{"compound": "Ba2Mg17", "space_group": "#166", "system": "crystal structure from r2SCAN", "method": "LAK + Boltzmann transport with a constant mean free path", "remark": "the same calculation in r2SCAN missed its lab check", "apparent carrier density from the size of the mean Hall coefficient at 295 K [×10²² cm⁻³]": 1.70, "Hall mobility at 295 K per nm of mean free path [cm²/(V s)]": 1.67}
{"compound": "YNiC2", "space_group": "#38", "system": "r2SCAN-relaxed structure, a < b < c", "method": "r2SCAN + Boltzmann transport with a constant mean free path", "remark": "this method missed its lab check; the lattice has imaginary phonons at 295 K in one or more functionals; so anisotropic that a polycrystal's value can lie far from the mean", "apparent carrier density from the size of the mean Hall coefficient at 295 K [×10²² cm⁻³]": 1.26, "Hall mobility at 295 K per nm of mean free path [cm²/(V s)]": 2.36}
{"compound": "Lu3Os", "space_group": "Pnma", "system": "r2SCAN structure, axes c < a < b", "method": "PBEsol + Boltzmann transport with a constant mean free path", "remark": "the same calculation in r2SCAN missed its lab check", "apparent carrier density from the size of the mean Hall coefficient at 295 K [×10²² cm⁻³]": 0.962, "Hall mobility at 295 K per nm of mean free path [cm²/(V s)]": 2.00}
{"compound": "Y2Ni2Ga", "space_group": "#71", "system": "r2SCAN-relaxed structure, a < b < c", "method": "LAK + Boltzmann transport with a constant mean free path", "remark": "the same calculation in r2SCAN missed its lab check; so anisotropic that a polycrystal's value can lie far from the mean", "apparent carrier density from the size of the mean Hall coefficient at 295 K [×10²² cm⁻³]": 2.44, "Hall mobility at 295 K per nm of mean free path [cm²/(V s)]": 1.72}